La2NSn (#66)
functional: r²SCAN+rVV10
N(EF) with SOC: 0.38 per eV per atom